Q: What does SOGGA give for the Zn_Al defect (next to 6 Al and 8 Cu) in CoCu₃Al₄ in #123 (substitution level 1/16) (remark: doubtful: it includes the strain energy of another functional's geometry)?
A: The ΔE_sub is -0.03 eV.